Calculations on epsilon-TiH2 [I4/mmm] with r2SCAN meta-GGA yield an ε″ (interband, 0.5 eV) of 49, an ε″ (interband, 0.75 eV) of 40, an ε″ (interband, 1 eV) of 36, an ε″ (interband, 1.25 eV) of 30, an ε″ (interband, 1.5 eV) of 26 and an ε″ (interband, 2 eV) of 17. With r2SCAN meta-GGA, we obtain for Au2InGa3 [P-4m2] an ε″ (interband, 3 eV) of 10 and an ε″ (interband, 5 eV) of 3.9. With r2SCAN meta-GGA, we obtain for Sc2Rh5ZnSi2 [P4/mbm] an ε″ (interband, 0.5 eV) of 60, an ε″ (interband, 0.75 eV) of 50, an ε″ (interband, 1 eV) of 39, an ε″ (interband, 1.25 eV) of 36, an ε″ (interband, 1.5 eV) of 29 and an ε″ (interband, 2 eV) of 18. With r2SCAN meta-GGA, we obtain for Sr2AmVO6 [Fm-3m] an ε″ (interband, 0.5 eV) of 19, an ε″ (interband, 0.75 eV) of 17, an ε″ (interband, 1 eV) of 6.5, an ε″ (interband, 1.25 eV) of 3.6, an ε″ (interband, 1.5 eV) of 3.2 and an ε″ (interband, 2 eV) of 0.99. With r2SCAN meta-GGA, we obtain for L12 MnZn3 [Pm-3m, cubic] an ε″ (interband, 3 eV) of 19 and an ε″ (interband, 5 eV) of 7.9. Calculations on TiNiRhGa [I-4m2, tetragonal] with r2SCAN meta-GGA yield an ε″ (interband, 0.5 eV) of 50, an ε″ (interband, 0.75 eV) of 31, an ε″ (interband, 1 eV) of 28, an ε″ (interband, 1.25 eV) of 26, an ε″ (interband, 1.5 eV) of 26 and an ε″ (interband, 2 eV) of 23. Calculations on Sc2ZnAl [Fm-3m, cubic] with r2SCAN meta-GGA yield an ε″ (interband, 3 eV) of 12 and an ε″ (interband, 5 eV) of 7.2. With r2SCAN meta-GGA, we obtain for La5B2N6 [C2/m] an ε″ (interband, 3 eV) of 4.1 and an ε″ (interband, 5 eV) of 6.1. Calculations on ordered Ba0.25Ca0.75Al2 [P3m1, trigonal] with r2SCAN meta-GGA yield an ε″ (interband, 3 eV) of 14 and an ε″ (interband, 5 eV) of 4.7. Calculations on Sr2NiRuZn6 [R-3m, rhombohedral] with r2SCAN meta-GGA yield an ε″ (interband, 3 eV) of 10 and an ε″ (interband, 5 eV) of 5.6. Calculations on NiSnS [Pca21, orthorhombic] with r2SCAN meta-GGA yield an ε″ (interband, 3 eV) of 18 and an ε″ (interband, 5 eV) of 9.2. Calculations on Ta2CrB2 [P4/mbm, tetragonal] with r2SCAN meta-GGA yield an ε″ (interband, 3 eV) of 17 and an ε″ (interband, 5 eV) of 12. With r2SCAN meta-GGA, we obtain for Y2NiGe4 [Amm2] an ε″ (interband, 3 eV) of 15 and an ε″ (interband, 5 eV) of 9.9. With r2SCAN meta-GGA, we obtain for WRh3 [Pmmn, orthorhombic] an ε″ (interband, 3 eV) of 34 and an ε″ (interband, 5 eV) of 10. Calculations on SrPt3Sn2 [P6/mmm] with r2SCAN meta-GGA yield an ε″ (interband, 3 eV) of 6.8 and an ε″ (interband, 5 eV) of 6.9. With r2SCAN meta-GGA, we obtain for VBeH [Cmcm, orthorhombic] an ε″ (interband, 3 eV) of 14 and an ε″ (interband, 5 eV) of 3.4.